Relaxed structures from a DFT study of B on N's site in BN (F-43m)

They can include metastable forms and reference structures, such as a clean host or a free molecule. Learned potentials proposed many of the starting structures, and made any amorphous part.

A periodic cell (B109N107, charge +1, net moment 1 μB), relaxed in HSE06:
216
Lattice="0 10.8294 0 -10.8294 0 0 0 0 10.8294" pbc="T T T"
B -7.221 0.002 0.006
B -0.005 0 0.005
B -9.03 1.811 0.007
B -5.415 1.808 0.001
B -1.811 1.806 0.005
B -7.22 3.614 0.001
B -0.004 3.614 0.005
B -9.025 5.419 0.002
B -1.805 5.415 0.001
B -7.216 7.216 0.002
B -3.607 7.217 0.001
B -0.001 7.219 0
B -9.026 9.024 0.003
B -5.408 9.018 0.007
B -1.804 9.022 0.001
B -3.606 10.826 0.003
N -9.928 0.902 0.904
N -6.316 0.902 0.9
N -2.707 0.902 0.901
N -8.122 2.709 0.902
N -4.51 2.708 0.898
N -0.904 2.708 0.905
N -9.927 4.515 0.903
N -6.315 4.515 0.899
N -2.707 4.513 0.901
N -8.121 6.32 0.9
N -4.511 6.317 0.901
N -0.902 6.318 0.902
N -9.927 8.121 0.901
N -6.316 8.121 0.901
N -2.707 8.121 0.902
N -8.121 9.927 0.902
N -4.511 9.925 0.901
N -0.903 9.925 0.903
B -9.024 0.001 1.802
B -5.409 0 1.8
B -7.215 1.81 1.801
B -3.603 1.806 1.798
B -0.001 1.807 1.803
B -9.024 3.615 1.802
B -5.41 3.614 1.798
B -1.804 3.612 1.804
B -7.217 5.419 1.8
B -3.608 5.416 1.803
B -0.001 5.415 1.804
B -9.026 7.216 1.8
B -5.412 7.219 1.804
B -1.805 7.217 1.803
B -7.217 9.023 1.802
B -3.608 9.022 1.804
B -0.003 9.02 1.8
B -1.807 10.826 1.802
N -8.119 0.903 2.705
N -4.497 0.903 2.692
N -0.903 0.902 2.706
N -9.926 2.708 2.705
N -6.309 2.712 2.697
N -2.704 2.709 2.704
N -8.119 4.519 2.7
N -4.509 4.515 2.704
N -0.901 4.513 2.707
N -9.927 6.317 2.705
N -6.315 6.32 2.705
N -2.707 6.318 2.706
N -8.122 8.117 2.702
N -4.512 8.123 2.707
N -0.903 8.12 2.706
N -9.928 9.924 2.704
N -6.315 9.925 2.703
N -2.706 9.925 2.705
B -7.209 0.005 3.596
B -3.604 0.001 3.603
B -9.016 1.813 3.596
B -5.385 1.809 3.581
B -1.805 1.807 3.607
B -7.207 3.626 3.591
B -3.603 3.615 3.604
B 0.001 3.612 3.608
B -9.024 5.416 3.606
B -5.41 5.419 3.605
B -1.804 5.415 3.608
B -7.219 7.217 3.607
B -3.609 7.219 3.607
B -0.003 7.213 3.605
B -9.032 9.004 3.589
B -5.413 9.025 3.607
B -1.809 9.02 3.605
B -0.016 10.816 3.592
N -9.927 0.909 4.511
N -6.267 0.906 4.465
N -2.704 0.902 4.51
N -8.117 2.727 4.485
N -4.5 2.713 4.503
N -0.903 2.707 4.512
N -9.926 4.513 4.511
N -6.311 4.518 4.506
N -2.704 4.515 4.51
N -8.121 6.316 4.511
N -4.511 6.321 4.511
N -0.903 6.316 4.511
N -9.93 8.116 4.509
N -6.318 8.125 4.514
N -2.708 8.121 4.511
N -8.123 9.912 4.5
N -4.509 9.926 4.512
N -0.905 9.924 4.51
B -7.108 1.838 5.328
B -9.115 10.713 5.332
B -5.396 0.015 5.398
B -1.807 0 5.413
B -3.602 1.811 5.407
B -0.013 1.811 5.42
B -9.022 3.617 5.412
B -5.394 3.627 5.406
B -1.806 3.614 5.413
B -7.217 5.414 5.411
B -3.605 5.419 5.413
B -0.001 5.415 5.413
B -9.027 7.212 5.41
B -5.415 7.217 5.412
B -1.808 7.216 5.413
B -7.23 9.011 5.409
B -3.606 9.025 5.411
B -0.021 9.002 5.407
B -8.235 1.107 6.191
N -4.507 0.904 6.313
N -0.904 0.902 6.319
N -9.946 2.72 6.318
N -6.283 2.728 6.306
N -2.706 2.709 6.316
N -8.121 4.509 6.316
N -4.503 4.521 6.315
N -0.907 4.517 6.318
N -9.927 6.316 6.317
N -6.317 6.317 6.316
N -2.708 6.32 6.317
N -8.123 8.12 6.316
N -4.512 8.123 6.317
N -0.909 8.116 6.317
N -9.944 9.908 6.316
N -6.329 9.942 6.313
N -2.707 9.927 6.317
B -3.603 0.002 7.216
B -0.015 0.002 7.229
B -5.4 1.817 7.201
B -1.808 1.809 7.222
B -7.219 3.609 7.215
B -3.607 3.614 7.218
B -0.015 3.624 7.231
B -9.026 5.413 7.22
B -5.412 5.414 7.218
B -1.808 5.418 7.221
B -7.22 7.211 7.218
B -3.606 7.216 7.222
B -0.002 7.216 7.219
B -9.03 9.01 7.209
B -5.388 9 7.235
B -1.808 9.022 7.22
B -9.114 1.831 7.331
B -7.06 10.67 7.381
N -6.33 0.907 8.108
N -2.709 0.902 8.122
N -8.13 2.721 8.149
N -4.512 2.705 8.12
N -0.91 2.711 8.129
N -9.93 4.516 8.126
N -6.318 4.511 8.12
N -2.709 4.514 8.123
N -8.122 6.316 8.121
N -4.512 6.317 8.122
N -0.903 6.319 8.123
N -9.925 8.124 8.121
N -6.315 8.12 8.123
N -2.708 8.121 8.123
N -8.125 9.939 8.112
N -4.51 9.925 8.123
N -0.907 9.924 8.124
N -9.972 0.903 8.169
B -9.039 0.012 9.043
B -1.809 -0.001 9.029
B -7.235 1.815 9.038
B -3.607 1.808 9.023
B -9.032 3.624 9.042
B -5.415 3.611 9.022
B -1.81 3.614 9.028
B -7.219 5.414 9.025
B -3.609 5.414 9.025
B -0.003 5.418 9.028
B -9.026 7.216 9.023
B -5.408 7.211 9.03
B -1.804 7.218 9.026
B -3.602 9.017 9.03
B -0.002 9.024 9.026
B -5.389 10.813 9.049
B -0.028 1.808 9.053
B -7.204 8.999 9.05
N -8.125 0.903 9.931
N -4.512 0.902 9.925
N -0.917 0.902 9.941
N -9.934 2.711 9.937
N -6.318 2.705 9.925
N -2.71 2.708 9.927
N -8.123 4.519 9.933
N -4.513 4.512 9.925
N -0.904 4.514 9.929
N -9.927 6.32 9.927
N -6.316 6.317 9.926
N -2.707 6.317 9.927
N -8.121 8.122 9.926
N -4.511 8.12 9.927
N -0.902 8.122 9.926
N -9.927 9.925 9.929
N -6.315 9.925 9.928
N -2.708 9.924 9.928
B -3.61 3.612 10.828
B -5.413 5.414 10.828

A periodic cell (B109N107, net moment 2 μB), relaxed in HSE06:
216
Lattice="0 10.8294 0 -10.8294 0 0 0 0 10.8294" pbc="T T T"
B -3.613 0.001 0
B -1.814 1.811 0.002
B -3.611 3.611 0
B -9.024 5.412 -0.001
B -5.413 5.412 0
B -1.807 5.411 0
B -7.21 7.21 0.002
B -3.614 7.217 0.001
B -0.003 7.212 0.002
B -1.817 9.022 0.007
B -0.082 0.017 0.081
B -8.969 8.95 0.086
N -9.93 0.906 0.916
N -6.315 0.903 0.902
N -2.714 0.904 0.906
N -8.122 2.707 0.901
N -4.512 2.709 0.902
N -0.904 2.708 0.903
N -9.927 4.51 0.901
N -6.317 4.512 0.902
N -2.708 4.511 0.903
N -8.121 6.314 0.904
N -4.514 6.315 0.903
N -0.905 6.314 0.904
N -9.93 8.103 0.924
N -6.316 8.12 0.903
N -2.714 8.118 0.905
N -8.113 9.928 0.914
N -4.514 9.926 0.902
N -0.94 9.922 0.939
B -9.028 0.001 1.809
B -5.414 0.002 1.804
B -7.219 1.805 1.802
B -3.613 1.807 1.806
B -0.003 1.811 1.813
B -9.024 3.609 1.803
B -5.415 3.61 1.804
B -1.806 3.61 1.805
B -7.218 5.412 1.805
B -3.611 5.413 1.805
B -0.001 5.411 1.805
B -9.024 7.204 1.821
B -5.414 7.217 1.806
B -1.808 7.217 1.807
B -7.208 9.021 1.816
B -3.615 9.023 1.807
B -0.008 9.022 1.816
B -1.826 10.827 1.825
N -8.122 0.903 2.708
N -4.513 0.903 2.707
N -0.907 0.904 2.712
N -9.927 2.711 2.71
N -6.317 2.708 2.705
N -2.709 2.708 2.707
N -8.122 4.511 2.706
N -4.513 4.512 2.707
N -0.904 4.511 2.707
N -9.928 6.31 2.714
N -6.317 6.316 2.707
N -2.709 6.315 2.708
N -8.121 8.119 2.711
N -4.514 8.12 2.708
N -0.906 8.118 2.713
N -9.929 9.925 2.71
N -6.313 9.927 2.71
N -2.719 9.926 2.718
B -7.218 0.002 3.609
B -3.614 0 3.613
B -0.002 0.001 3.612
B -9.023 1.807 3.609
B -5.414 1.806 3.607
B -1.807 1.807 3.612
B -7.219 3.61 3.607
B -3.61 3.61 3.609
B -0.001 3.611 3.61
B -9.024 5.411 3.611
B -5.414 5.414 3.609
B -1.806 5.413 3.609
B -7.218 7.217 3.611
B -3.611 7.217 3.61
B -0.002 7.217 3.613
B -9.024 9.024 3.611
B -5.413 9.023 3.611
B -1.809 9.023 3.614
N -9.927 0.904 4.51
N -6.314 0.904 4.508
N -2.709 0.903 4.512
N -8.12 2.71 4.508
N -4.512 2.708 4.51
N -0.904 2.709 4.511
N -9.927 4.514 4.51
N -6.316 4.513 4.51
N -2.708 4.512 4.511
N -8.121 6.316 4.511
N -4.512 6.316 4.511
N -0.904 6.315 4.513
N -9.927 8.121 4.512
N -6.316 8.12 4.51
N -2.709 8.12 4.513
N -8.12 9.927 4.51
N -4.511 9.927 4.51
N -0.904 9.926 4.513
B -9.021 0.004 5.412
B -5.409 0.001 5.408
B -1.805 0.002 5.413
B -7.216 1.808 5.409
B -3.609 1.806 5.413
B 0.001 1.808 5.411
B -9.024 3.614 5.409
B -5.414 3.611 5.412
B -1.805 3.61 5.414
B -7.219 5.415 5.413
B -3.61 5.414 5.413
B -0.001 5.412 5.412
B -9.023 7.219 5.413
B -5.414 7.218 5.413
B -1.807 7.217 5.413
B -10.828 9.026 5.414
B -7.215 9.025 5.41
B -3.612 9.023 5.412
N -8.114 0.909 6.304
N -4.509 0.904 6.313
N -0.903 0.903 6.313
N -9.925 2.718 6.305
N -6.314 2.71 6.313
N -2.707 2.708 6.316
N -8.121 4.515 6.314
N -4.511 4.513 6.315
N -0.903 4.512 6.315
N -9.927 6.314 6.313
N -6.317 6.317 6.315
N -2.708 6.316 6.316
N -8.12 8.12 6.313
N -4.511 8.12 6.315
N -0.904 8.12 6.315
N -9.924 9.929 6.315
N -6.302 9.928 6.301
N -2.711 9.927 6.312
B -10.82 0.008 7.215
B -7.198 0.002 7.196
B -3.61 0.002 7.217
B -9.021 1.82 7.202
B -5.41 1.808 7.215
B -1.803 1.805 7.218
B -7.217 3.613 7.216
B -3.609 3.61 7.218
B 0.001 3.61 7.216
B -9.023 5.414 7.218
B -5.414 5.415 7.217
B -1.806 5.412 7.217
B -7.219 7.22 7.217
B -3.612 7.217 7.217
B -0.003 7.21 7.209
B -9.014 9.034 7.214
B -5.412 9.025 7.214
B -1.817 9.021 7.207
N -9.916 0.933 8.084
N -6.306 0.908 8.113
N -2.709 0.903 8.12
N -8.116 2.716 8.115
N -4.509 2.71 8.119
N -0.902 2.707 8.121
N -9.927 4.512 8.12
N -6.315 4.515 8.119
N -2.707 4.511 8.12
N -8.123 6.318 8.121
N -4.512 6.316 8.12
N -0.905 6.314 8.12
N -9.928 8.116 8.116
N -6.314 8.12 8.119
N -2.712 8.119 8.12
N -8.076 9.934 8.075
N -4.511 9.927 8.119
N -0.915 9.928 8.112
B -8.952 0.039 8.95
B -5.413 0.004 9.019
B -1.81 0.001 9.027
B -10.821 1.8 9.018
B -7.203 1.82 9.02
B -3.61 1.807 9.022
B -9.022 3.608 9.021
B -5.41 3.614 9.023
B -1.804 3.609 9.022
B -7.219 5.414 9.022
B -3.612 5.411 9.023
B 0 5.412 9.023
B -9.027 7.218 9.026
B -5.414 7.219 9.022
B -1.822 7.204 9.023
B -0.087 8.95 8.967
B -7.215 9.034 9.013
B -3.612 9.024 9.023
N -8.085 0.933 9.915
N -4.512 0.904 9.926
N -0.917 0.906 9.929
N -9.925 2.704 9.924
N -6.306 2.718 9.924
N -2.711 2.711 9.926
N -8.121 4.512 9.926
N -4.511 4.514 9.926
N -0.903 4.51 9.926
N -9.928 6.316 9.927
N -6.315 6.314 9.926
N -2.715 6.31 9.927
N -8.117 8.116 9.927
N -4.514 8.121 9.926
N -0.925 8.103 9.928
N -6.316 9.929 9.923
N -2.711 9.925 9.928
B -9.893 9.999 9.892
B -7.216 0.008 10.819
B -9.019 1.8 10.819
B -5.413 1.808 10.828
B -10.828 3.606 10.827
B -7.217 3.61 10.827
B -5.415 9.026 10.827

A periodic cell (B109N107, charge -1, net moment 1 μB), relaxed in HSE06:
216
Lattice="0 10.8294 0 -10.8294 0 0 0 0 10.8294" pbc="T T T"
B -9.011 1.817 0.003
B -1.801 1.795 0.001
B -7.215 3.613 0
B 0.001 3.606 -0.001
B -5.417 5.411 0
B -3.621 7.206 0.004
B -5.41 9.024 -0.001
B -3.597 10.826 0.002
B -0.951 9.98 0.848
N -9.887 0.938 0.898
N -6.315 0.904 0.902
N -2.727 0.923 0.907
N -8.109 2.72 0.902
N -4.519 2.715 0.902
N -0.9 2.706 0.903
N -9.925 4.513 0.901
N -6.318 4.513 0.902
N -2.708 4.51 0.902
N -8.118 6.313 0.9
N -4.524 6.305 0.902
N -0.904 6.314 0.9
N -9.919 8.112 0.897
N -6.317 8.121 0.902
N -2.741 8.081 0.899
N -8.12 9.929 0.9
N -4.51 9.925 0.903
B -9.026 0.01 1.796
B -5.41 0 1.804
B -10.826 1.799 1.806
B -7.217 1.808 1.804
B -3.613 1.809 1.802
B -9.022 3.612 1.805
B -5.416 3.612 1.804
B -1.804 3.606 1.804
B -7.219 5.414 1.804
B -3.612 5.412 1.805
B -0.002 5.415 1.801
B -9.02 7.215 1.799
B -5.416 7.218 1.805
B -1.814 7.22 1.798
B -7.22 9.027 1.801
B -3.602 9.023 1.806
B -1.823 0.023 1.87
B -10.787 8.974 1.854
N -8.117 0.906 2.71
N -4.518 0.905 2.711
N -0.904 0.938 2.748
N -9.922 2.714 2.711
N -6.317 2.71 2.709
N -2.71 2.713 2.712
N -8.121 4.515 2.708
N -4.515 4.512 2.709
N -0.902 4.512 2.708
N -9.927 6.316 2.707
N -6.319 6.316 2.708
N -2.711 6.311 2.71
N -8.121 8.122 2.706
N -4.518 8.118 2.71
N -0.907 8.11 2.719
N -9.919 9.931 2.716
N -6.317 9.927 2.707
N -2.741 9.929 2.747
B -7.218 0.002 3.609
B -0.006 0.01 3.608
B -9.023 1.807 3.609
B -5.414 1.805 3.609
B -1.8 1.817 3.623
B -10.828 3.612 3.611
B -7.219 3.611 3.609
B -3.61 3.61 3.609
B -9.025 5.416 3.608
B -5.415 5.415 3.609
B -1.807 5.413 3.609
B -7.22 7.22 3.608
B -3.611 7.219 3.609
B -0.005 7.214 3.615
B -9.02 9.029 3.613
B -5.416 9.024 3.61
B -1.814 9.031 3.609
B -3.621 10.825 3.622
N -9.923 0.906 4.517
N -6.317 0.904 4.514
N -2.711 0.907 4.521
N -8.12 2.71 4.513
N -4.513 2.709 4.513
N -0.902 2.72 4.524
N -9.925 4.515 4.512
N -6.317 4.513 4.512
N -2.709 4.513 4.514
N -8.122 6.318 4.511
N -4.515 6.315 4.513
N -0.903 6.312 4.516
N -9.927 8.122 4.512
N -6.319 8.12 4.512
N -2.711 8.118 4.517
N -8.118 9.928 4.515
N -4.524 9.927 4.524
N -0.904 9.929 4.514
B -9.024 0.002 5.415
B -5.417 -0.001 5.417
B -1.806 0.002 5.415
B -10.828 1.808 5.417
B -7.219 1.806 5.414
B -3.61 1.805 5.416
B -9.023 3.611 5.414
B -5.414 3.61 5.414
B -1.804 3.613 5.417
B -7.219 5.415 5.413
B -3.61 5.414 5.414
B 0 5.414 5.414
B -9.025 7.22 5.413
B -5.415 7.219 5.414
B -1.807 7.219 5.415
B -7.219 9.025 5.414
B -3.612 9.024 5.417
B -0.002 9.027 5.413
N -8.119 0.904 6.315
N -4.514 0.904 6.318
N -0.902 0.904 6.318
N -9.924 2.71 6.316
N -6.317 2.708 6.316
N -2.709 2.71 6.318
N -8.121 4.513 6.315
N -4.513 4.512 6.316
N -0.902 4.513 6.315
N -9.925 6.316 6.314
N -6.318 6.316 6.316
N -2.709 6.315 6.316
N -8.121 8.12 6.314
N -4.515 8.12 6.316
N -0.902 8.121 6.316
N -9.925 9.927 6.316
N -6.318 9.927 6.315
N -2.708 9.927 6.318
B -7.215 -0.001 7.215
B -3.61 0.001 7.22
B 0.001 0 7.222
B -9.023 1.805 7.218
B -5.413 1.805 7.219
B -1.805 1.806 7.22
B -7.219 3.61 7.219
B -3.61 3.609 7.219
B 0 3.612 7.216
B -9.023 5.415 7.218
B -5.414 5.414 7.219
B -1.804 5.411 7.215
B -10.828 7.218 7.217
B -7.219 7.219 7.218
B -3.61 7.219 7.219
B -9.022 9.024 7.217
B -5.416 9.025 7.217
B -1.804 9.024 7.222
N -9.921 0.906 8.114
N -6.315 0.904 8.119
N -2.708 0.904 8.119
N -8.119 2.709 8.12
N -4.513 2.708 8.12
N -0.901 2.716 8.113
N -9.924 4.512 8.118
N -6.317 4.512 8.12
N -2.709 4.511 8.119
N -8.12 6.316 8.119
N -4.513 6.315 8.12
N -0.902 6.304 8.108
N -9.922 8.118 8.115
N -6.317 8.12 8.118
N -2.71 8.117 8.115
N -8.109 9.927 8.109
N -4.519 9.926 8.114
N -0.9 9.925 8.122
B -5.413 0.001 9.023
B -7.217 1.805 9.023
B -3.608 1.803 9.025
B -0.002 1.811 9.018
B -9.023 3.61 9.023
B -5.413 3.609 9.023
B -1.805 3.609 9.023
B -10.828 5.412 9.02
B -7.219 5.415 9.023
B -3.61 5.412 9.023
B -9.023 7.219 9.022
B -5.414 7.219 9.023
B -1.8 7.206 9.011
B -10.826 9.023 9.029
B -7.217 9.024 9.021
B -3.613 9.027 9.019
B -9.011 10.825 9.012
B -1.801 10.827 9.034
N -8.112 0.907 9.921
N -4.513 0.903 9.925
N -0.896 0.927 9.901
N -9.921 2.714 9.923
N -6.315 2.709 9.924
N -2.708 2.71 9.925
N -8.119 4.513 9.924
N -4.514 4.511 9.924
N -0.902 4.511 9.924
N -9.923 6.312 9.923
N -6.317 6.315 9.924
N -2.711 6.307 9.921
N -8.117 8.119 9.923
N -4.518 8.117 9.923
N -0.904 8.08 9.891
N -9.886 9.93 9.89
N -6.315 9.927 9.925
N -2.727 9.921 9.905
B -10.77 0.026 10.803
B -7.218 0.002 10.827
B -5.413 1.805 10.828
B -3.61 3.608 10.828
B -9.024 5.413 10.826
B -1.806 5.413 10.827
B -7.218 7.22 10.826
B -0.006 7.22 10.819
B -9.026 9.032 10.819
B -1.823 8.959 10.806

A periodic cell (B109N107, charge -2), relaxed in HSE06:
216
Lattice="0 10.8294 0 -10.8294 0 0 0 0 10.8294" pbc="T T T"
B -9.02 1.809 0.009
B -7.217 3.612 0.001
B -0.001 3.605 0
B -5.416 5.413 0
B -1.803 5.419 0
B -3.614 7.215 0.008
B -9.038 9.024 -0.001
B -5.41 9.026 0
B -7.224 10.828 0
N -9.893 0.937 0.902
N -6.317 0.904 0.902
N -2.741 0.937 0.902
N -8.11 2.719 0.902
N -4.524 2.719 0.901
N -0.902 2.708 0.902
N -9.925 4.512 0.902
N -6.317 4.512 0.902
N -2.709 4.512 0.902
N -8.11 6.305 0.901
N -4.524 6.305 0.902
N -0.902 6.317 0.902
N -9.892 8.088 0.902
N -6.317 8.12 0.902
N -2.741 8.088 0.901
N -8.121 9.927 0.902
N -4.512 9.927 0.902
B -0.903 9.927 0.902
B -9.038 0 1.804
B -1.817 0.013 1.816
B -7.219 1.806 1.806
B -3.614 1.81 1.795
B 0.001 1.791 1.804
B -9.023 3.61 1.806
B -5.416 3.612 1.803
B -1.803 3.605 1.803
B -7.217 5.413 1.803
B -3.61 5.414 1.806
B -0.001 5.419 1.803
B -9.019 7.215 1.795
B -5.415 7.219 1.806
B -1.805 7.234 1.804
B -10.816 9.012 1.816
B -7.224 9.026 1.803
B -3.595 9.025 1.804
B -5.41 10.828 1.803
N -8.114 0.907 2.712
N -4.519 0.906 2.71
N -0.902 0.937 2.741
N -9.922 2.715 2.712
N -6.316 2.71 2.709
N -2.71 2.714 2.71
N -8.119 4.513 2.709
N -4.515 4.512 2.709
N -0.902 4.512 2.708
N -9.924 6.31 2.71
N -6.318 6.314 2.709
N -2.712 6.31 2.712
N -8.115 8.119 2.71
N -4.519 8.117 2.712
N -0.902 8.088 2.741
N -9.892 9.927 2.741
N -6.317 9.927 2.708
N -2.741 9.927 2.741
B -7.219 0.002 3.61
B 0.001 0 3.595
B -9.024 1.805 3.609
B -5.413 1.803 3.607
B -1.795 1.81 3.613
B -10.827 3.61 3.61
B -7.219 3.61 3.609
B -3.608 3.609 3.607
B -9.026 5.416 3.607
B -5.414 5.415 3.609
B -1.806 5.414 3.61
B -7.22 7.221 3.607
B -3.609 7.22 3.609
B -0.009 7.215 3.613
B -9.019 9.034 3.613
B -5.415 9.023 3.61
B -1.805 9.025 3.594
B -3.614 10.82 3.613
N -9.922 0.907 4.519
N -6.316 0.905 4.514
N -2.71 0.906 4.518
N -8.119 2.71 4.514
N -4.513 2.708 4.512
N -0.902 2.719 4.523
N -9.924 4.513 4.514
N -6.317 4.512 4.513
N -2.71 4.512 4.514
N -8.121 6.316 4.512
N -4.515 6.314 4.514
N -0.903 6.305 4.523
N -9.923 8.119 4.518
N -6.318 8.12 4.514
N -2.712 8.117 4.519
N -8.11 9.927 4.523
N -4.524 9.926 4.523
N -0.902 9.927 4.512
B -9.023 0.002 5.414
B -10.827 1.806 5.414
B -7.219 1.805 5.414
B -3.608 1.803 5.412
B -9.024 3.61 5.414
B -5.414 3.609 5.413
B -1.803 3.612 5.416
B -7.22 5.415 5.413
B -3.61 5.415 5.414
B -0.001 5.413 5.416
B -9.026 7.221 5.412
B -5.414 7.22 5.414
B -1.806 7.219 5.414
B -7.217 9.026 5.416
B -3.61 9.023 5.414
B -0.001 9.026 5.409
B -5.416 10.828 5.416
B -1.803 10.828 5.409
N -8.119 0.905 6.317
N -4.515 0.905 6.316
N -0.902 0.904 6.316
N -9.924 2.71 6.317
N -6.317 2.709 6.316
N -2.71 2.71 6.316
N -8.12 4.512 6.316
N -4.514 4.512 6.316
N -0.902 4.512 6.316
N -9.924 6.314 6.316
N -6.317 6.316 6.316
N -2.71 6.314 6.317
N -8.119 8.12 6.316
N -4.515 8.12 6.317
N -0.902 8.12 6.316
N -9.925 9.927 6.316
N -6.317 9.927 6.316
N -2.709 9.927 6.316
B -3.61 0.002 7.218
B -9.026 1.803 7.22
B -5.414 1.805 7.219
B -1.806 1.806 7.218
B -7.22 3.609 7.219
B -3.61 3.61 7.219
B -0.001 3.612 7.217
B -9.024 5.415 7.219
B -5.414 5.415 7.219
B -1.803 5.413 7.217
B -10.827 7.219 7.218
B -7.219 7.219 7.219
B -3.608 7.221 7.22
B -9.023 9.023 7.218
B -5.416 9.026 7.217
B -1.803 9.026 7.223
B -7.217 10.828 7.217
B -0.001 10.828 7.223
N -9.924 0.905 8.115
N -6.318 0.905 8.118
N -2.712 0.907 8.114
N -8.121 2.708 8.12
N -4.515 2.71 8.118
N -0.903 2.719 8.109
N -9.924 4.511 8.118
N -6.317 4.512 8.12
N -2.71 4.513 8.118
N -8.119 6.314 8.118
N -4.513 6.316 8.12
N -0.902 6.305 8.109
N -9.922 8.117 8.114
N -6.316 8.12 8.118
N -2.71 8.119 8.115
N -8.11 9.926 8.109
N -4.524 9.927 8.109
N -0.902 9.927 8.121
B -5.415 0.002 9.023
B -1.805 0 9.038
B -7.221 1.803 9.025
B -3.609 1.805 9.024
B -0.009 1.809 9.019
B -9.026 3.608 9.025
B -5.414 3.61 9.023
B -1.806 3.61 9.023
B -10.827 5.414 9.023
B -7.219 5.415 9.023
B -3.608 5.416 9.025
B -9.024 7.22 9.024
B -5.413 7.221 9.025
B -1.795 7.215 9.019
B -7.219 9.023 9.023
B -3.614 9.034 9.019
B 0.001 9.024 9.038
B -9.02 10.82 9.019
N -8.115 0.905 9.923
N -4.519 0.907 9.921
N -0.902 0.936 9.892
N -9.924 2.714 9.923
N -6.318 2.71 9.924
N -2.712 2.715 9.921
N -8.119 4.511 9.924
N -4.515 4.513 9.924
N -0.902 4.512 9.925
N -9.922 6.31 9.921
N -6.316 6.314 9.924
N -2.71 6.31 9.923
N -8.114 8.117 9.921
N -4.519 8.119 9.923
N -0.902 8.088 9.892
N -9.893 9.927 9.892
N -6.317 9.927 9.925
N -2.741 9.927 9.892
B -10.817 0.012 10.816
B -3.595 0 10.828
B -5.415 1.806 10.827
B -1.805 1.791 10.828
B -3.61 3.61 10.827
B -9.023 5.414 10.827
B -7.219 7.219 10.827
B 0.001 7.234 10.828
B -1.817 9.012 10.816
